HISS gives Mg_{Ti} in anatase TiO2 (net spin 1 μB at charge +1 and 0 μB at charge 0) (remark: the same atoms are lower as another defect; the host also self-traps holes; such values missed their lab check) a vertical hole photoionization energy of the defect in charge state +1 of 3.18 eV. HISS predicts that interstitial Ta in alpha-Al2O3 [R-3c] (net spin 1 μB at charge 0 and 2 μB at charge -1, in a metastable form at charge 0) (remark: one charge is never the lowest (negative U); the spin is unsure; such values missed their lab check) has a vertical electron photoionization energy of the defect in charge state -1 of 3.68 eV and a vertical emission energy for radiative hole capture at charge state -1 of 5.77 eV. HISS gives the V_{O}–Y_{Zr} pair in ordered Hf0.5Zr0.5O2 [Pc, no. 7] (on the O site with 1 Hf + 2 Zr neighbours at a mean 2.11 Å, net spin 0 μB at charge -1 and 1 μB at charge -2, in a metastable form at charge -1) (remark: one charge is never the lowest (negative U); the pair isn't bound at some charges; such values missed their lab check) a vertical electron photoionization energy of the defect in charge state -2 of 1.40 eV. r²SCAN gives the H_{i}–Si_{C} pair in 4H-SiC (on the hexagonal site of C, net spin 0 μB at charge +1 and 1 μB at charge 0, in a metastable form at charge +1) (remark: one charge is never the lowest (negative U); such energies were too low in their lab check) a vertical electron photoionization energy of the defect in charge state 0 of 1.87 eV and a vertical emission energy for radiative hole capture at charge state 0 of 0.74 eV. r²SCAN predicts that N_{O} in rhombohedral perovskite LaAlO3 (net spin 1 μB at charge +2 and 2 μB at charge +1, in a metastable form at charge +1) (remark: one charge is never the lowest (negative U); a lower electronic state was found; such energies were too low in their lab check) has a vertical electron photoionization energy of the defect in charge state +1 of 1.91 eV and a vertical emission energy for radiative hole capture at charge state +1 of 2.48 eV.